Simulation summary

With r²SCAN+rVV10, we obtain for SrMn2O4 [P21/m] a net moment of 0.00 μB/atom.

Calculations on La$_{2}$CuAu$_{2}$ [P4/mbm] with DFT (PBE) yield a volume of 25.7 Å³/atom.